DFT-r2SCAN gives La2MnAlS6 (P21/c) a gap slope with pressure of 10.7 meV/GPa, a calculated gap slope with log volume of -0.74 eV, a calculated least direct gap slope with log volume of -0.65 eV, a log moment slope with log volume of 0.31 and a hydrostatic bulk modulus of 68.8 GPa.
r2SCAN+U gives BaMn(CO3)2 (barium manganese carbonate) (R-3) a gap slope with pressure of -84.9 meV/GPa, a calculated gap slope with log volume of 5.56 eV, a calculated least direct gap slope with log volume of 5.55 eV, a log moment slope with log volume of 0.04 and a hydrostatic bulk modulus of 65.4 GPa.
DFT-r2SCAN predicts that AgSO4 (I-4) has a gap slope with pressure of 20.5 meV/GPa, a calculated gap slope with log volume of -0.54 eV, a calculated least direct gap slope with log volume of -0.32 eV, a log moment slope with log volume of -0.24 and a hydrostatic bulk modulus of 26.4 GPa.
r2SCAN+U predicts that Sr3CoO5 (I4/mcm) has a gap slope with pressure of -12.0 meV/GPa, a calculated gap slope with log volume of 1.05 eV, a calculated least direct gap slope with log volume of 1.21 eV, a log moment slope with log volume of 0.07 and a hydrostatic bulk modulus of 87.1 GPa.
r2SCAN+rVV10 gives Cu2ZnSnTe2Se2 (C2) a gap slope with pressure of 23.8 meV/GPa, a calculated gap slope with log volume of -1.44 eV, a calculated least direct gap slope with log volume of -1.44 eV and a hydrostatic bulk modulus of 60.3 GPa.
DFT-r2SCAN gives Ca4LuO(BO3)3 (LuCOB) (Cm) a gap slope with pressure of 52.0 meV/GPa, a calculated gap slope with log volume of -5.83 eV, a calculated least direct gap slope with log volume of -5.83 eV and a hydrostatic bulk modulus of 112 GPa.
r2SCAN+U gives Sr3Ca5Mn5Ti3O24 (P1) a gap slope with pressure of 23.5 meV/GPa, a calculated gap slope with log volume of -4.41 eV, a calculated least direct gap slope with log volume of -4.41 eV, a log moment slope with log volume of 0.54 and a hydrostatic bulk modulus of 188 GPa.
r2SCAN+rVV10 gives C9H10ClNO3 (Cc) a gap slope with pressure of -105 meV/GPa, a calculated gap slope with log volume of 1.72 eV, a calculated least direct gap slope with log volume of 1.40 eV and a hydrostatic bulk modulus of 16.5 GPa.
DFT-r2SCAN gives Zr2Ni2GaBi (I-42d) a gap slope with pressure of 6.1 meV/GPa, a calculated gap slope with log volume of -0.77 eV, a calculated least direct gap slope with log volume of -0.77 eV and a hydrostatic bulk modulus of 127 GPa.
DFT-r2SCAN predicts that CaGeF6 (Fm-3m) has a gap slope with pressure of 83.7 meV/GPa, a calculated gap slope with log volume of -5.53 eV, a calculated least direct gap slope with log volume of -5.53 eV and a hydrostatic bulk modulus of 66.1 GPa.
DFT-r2SCAN predicts that ordered Ba3.5Ca0.5IrO6 (R32) has a gap slope with pressure of -9.8 meV/GPa, a calculated gap slope with log volume of 0.94 eV, a calculated least direct gap slope with log volume of 0.94 eV, a log moment slope with log volume of 0.09 and a hydrostatic bulk modulus of 95.6 GPa.
r2SCAN+U gives MnBO3 (R-3) a gap slope with pressure of -20.4 meV/GPa, a calculated gap slope with log volume of 3.16 eV, a calculated least direct gap slope with log volume of 3.31 eV, a log moment slope with log volume of 0.17 and a hydrostatic bulk modulus of 155 GPa.